Hf(cyclo[CCHCHCHCH])(N(CH3)2)3 adsorbed on Si-terminated HfSi(210) (axes b < c < a) by rev-vdW-DF2 (remark: an adsorbate's ring lies on the surface, and has nearly left its metal) => shortest interfacial Hf–Si bond, adsorbate Hf to surface Si 2.81 Å, nearest-neighbour distance from adsorbate Hf to surface Hf 3.36 Å, shortest interfacial N–Hf bond, adsorbate N to surface Hf 2.31 Å, shortest interfacial C–Si bond, adsorbate C to surface Si 2.06 Å, shortest interfacial C–Hf bond, adsorbate C to surface Hf 2.43 Å, shortest interfacial H–Hf bond, adsorbate H to surface Hf 2.24 Å